C54-type TiSi2(001), clean and reconstructed, after I adsorption at 7.7 nm⁻², reaction HI(g) → I(surface) + 1/2 H2(g), 1.57 nm² slab cell; RPBE//r2SCAN+rVV10 (remark: not checked against measurements; a rebuilt layer, which a real surface needn't reach); avg. reaction energy, zero to current coverage: -0.94 eV
gaseous MnEt(CO)4, name: tetracarbonyl(ethyl)manganese; PBE0-D3(BJ)//ωB97X-D3(BJ) (remark: not checked against measurements; the double hybrid and the other functionals disagree); vertical ionization potential: 8.10 eV; first adiabatic ionization energy: 7.76 eV